Computed values

bare W(110), reaction Zr(NMe2)4 → C8H23N4Zr* + H* (by C-H scission; Zr(NMe2)4 = tetrakis(dimethylamido)zirconium) at a full inhibitor layer of butanethiol (bound by BuSH → C4H9* + S* + ½ H2; 2.7 per nm²), less one molecule per cell,, 1.48 nm² cell, gas at 10 Pa by transition-state theory on rev-vdW-DF2//r2SCAN+rVV10 (remark: not checked against measurements; from a constrained structure, not a true saddle; its electronic state is in doubt; other bonds change too; the top may be a constrained point on the way into the layer; with estimated vibrations) → Arrhenius activation energy of the reaction from the adsorbed state (250 °C) 0.06 eV, log10 of the rate constant of the reaction from the adsorbed state in s⁻¹ (250 °C) 7.4
amorphous Si3N4 with 4.3 NH2 and 4.3 NH per nm², reaction N-H* + Ru(cymene)(chd) → N-Ru(cymene)(chd·H)* (Ru(cymene)(chd) = (1,3-cyclohexadiene)(p-cymene)ruthenium) at a full inhibitor layer of acetic acid (bound by AcOH + NH2* → C2H3O2* + NH3; 4.3 per nm²), 1.16 nm² cell, gas at 10 Pa by transition-state theory on optB88-vdW//r2SCAN+rVV10 (remark: not checked against measurements; a spectator ligand has slipped on or left its metal; its edge-sharing tetrahedra may be unusually reactive; one patch of a glass that a learned potential made; the slab has a lower form; with estimated vibrations) → Arrhenius activation energy of the reaction from the adsorbed state (250 °C) 2.79 eV, log10 of the rate constant of the reaction from the adsorbed state in s⁻¹ (250 °C) -12.6, log10 of the reverse rate constant in s⁻¹ (250 °C) 5.7, log10 of the forward rate per site in s⁻¹, ignoring the reverse reaction (250 °C) -16.7
amorphous SiO₂ surface with an OH density of 4.1 nm⁻², reaction OH* + BuSH → SBu* + H2O (BuSH = butanethiol), 1.45 nm² cell, gas at 10 Pa by transition-state theory on optB88-vdW//r2SCAN+rVV10 (remark: r2SCAN+rVV10 missed its lab check on sticking probabilities; one patch of a glass that a learned potential made; the slab has a lower form) → Arrhenius activation energy of the reaction from the adsorbed state (250 °C) 1.54 eV, log10 of the rate constant of the reaction from the adsorbed state in s⁻¹ (250 °C) -2.9, log10 of the reverse rate constant in s⁻¹ (250 °C) 9.3, log10 of the reaction probability per collision (250 °C) -10.5
amorphous Al₂O₃ surface with an OH density of 7.2 nm⁻², reaction WF6 → WF5* + F* at a full inhibitor layer of bis(dimethylamino)dimethylsilane (bound by SiMe2(NMe2)2 + H* → SiC4H12N* + C2H7N; 1.8 per nm²), 1.11 nm² cell, gas at 10 Pa by transition-state theory on r2SCAN+rVV10 (remark: not checked against measurements; from a constrained structure, not a true saddle; one patch of a glass that a learned potential made; other bonds change too; the slab has a lower form; the top may be a constrained point on the way into the layer; with estimated vibrations) → Arrhenius activation energy of the reaction from the adsorbed state (400 °C) 0.23 eV, log10 of the prefactor of the reaction from the adsorbed state in s⁻¹ (400 °C) 11.8, log10 of the rate constant of the reaction from the adsorbed state in s⁻¹ (400 °C) 10.1, log10 of the reaction probability per collision (400 °C) -3.6
clean Ru(0001), reaction Ru(EtCp)2 → C14H17Ru* + H* (by C-H scission; Ru(EtCp)2 = bis(ethylcyclopentadienyl)ruthenium) at a full inhibitor layer of bis(dimethylamino)dimethylsilane (bound by SiMe2(NMe2)2 → SiC6H17N2* + ½ H2; 1.9 per nm²), 1.57 nm² cell, gas at 10 Pa by transition-state theory on optB88-vdW//r2SCAN+rVV10 (remark: not checked against measurements; an unconfirmed saddle; the inhibitors move aside, over an unknown barrier; with estimated vibrations) → Arrhenius activation energy of the reaction from the adsorbed state (250 °C) 0.69 eV, log10 of the rate constant of the reaction from the adsorbed state in s⁻¹ (250 °C) 6.2, log10 of the reverse rate constant in s⁻¹ (250 °C) 8.4, log10 of the reaction probability per collision (250 °C) -4.4